Simulation summary

We ran PBE on V2AlC MAX phase (space group P63/mmc) and found that its V/N is 12.1 Å3/atom. We ran r²SCAN+D3(BJ) on As3P (space group R-3m) and found that its V/N is 20.5 Å3/atom.